Task: estimate the PET-OMAD-S (machine-learned potential) result for Be2SnPbP4 in I-4 (remark: without LO-TO splitting).
Answer: maximum zone-center phonon frequency (no LO-TO splitting) 601 1/cm

Task: estimate the HSE06 result for Mn7Ru in No. 229 (remark: doubtful; without LO-TO splitting).
Answer: maximum zone-center phonon frequency (no LO-TO splitting) 248 1/cm

Q: What does SevenNet-l3i5 (machine-learned potential) give for B6P2AsSb3 in No. 156 (remark: without LO-TO splitting)?
A: The maximum zone-center phonon frequency (no LO-TO splitting) is 749 1/cm.

Q: What does LDA give for Al3N2As in No. 119 (under biaxial strain of +1.5% in the (001) plane) (remark: without LO-TO splitting)?
A: The maximum zone-center phonon frequency (no LO-TO splitting) is 636 1/cm.

Q: What does MACE-MPA-0 (machine-learned potential) give for BaCaCu8As4 in No. 12 (remark: without LO-TO splitting)?
A: The maximum zone-center phonon frequency (no LO-TO splitting) is 222 1/cm.

Task: estimate the MACE-MPA-0 (machine-learned potential) result for Zr5MoCu2 in No. 139 (remark: without LO-TO splitting).
Answer: maximum zone-center phonon frequency (no LO-TO splitting) 155 1/cm

Q: What does MACE-MPA-0 (machine-learned potential) give for FeCu12In3 in P4/mmm (remark: without LO-TO splitting)?
A: The maximum zone-center phonon frequency (no LO-TO splitting) is 221 1/cm.

Task: estimate the SevenNet-l3i5 (machine-learned potential) result for Co2Fe3Ni2 in R3m (remark: without LO-TO splitting).
Answer: maximum zone-center phonon frequency (no LO-TO splitting) 383 1/cm

Q: What does BEEF-vdW give for Zr2SnSe6 in No. 162 (remark: without LO-TO splitting)?
A: The maximum zone-center phonon frequency (no LO-TO splitting) is 232 1/cm.

Task: estimate the PET-OMAD-S (machine-learned potential) result for InAlAs2 in No. 156 (remark: without LO-TO splitting).
Answer: maximum zone-center phonon frequency (no LO-TO splitting) 335 1/cm

Task: estimate the GGA-PBEsol result for rock-salt yttrium monoarsenide in No. 225 (remark: without LO-TO splitting).
Answer: maximum zone-center phonon frequency (no LO-TO splitting) 190 1/cm

Task: estimate the PET-OMat-S (machine-learned potential) result for Ag7Pt2 in No. 139 (remark: without LO-TO splitting).
Answer: maximum zone-center phonon frequency (no LO-TO splitting) 169 1/cm